Computed values

We ran r2SCAN on Hf2Mn3Ge in R-3m, No. 166 and found that its cell volume per atom is 15.8 A^3/atom.